r2SCAN+rVV10 predicts that WMoO6 [P-1] has a density of 6.05 g/cm³, an energy above competing phases of 9 meV/atom and a cohesive energy of 6.14 eV/atom.
r2SCAN gives Ge1 Ni12 W3 [P4/mmm] a volume of 11.5 Å³ per atom.